Simulation summary

Within r2SCAN meta-GGA, KPbP in P6_3mc is found to have a computed electronic band gap of 0.73 eV.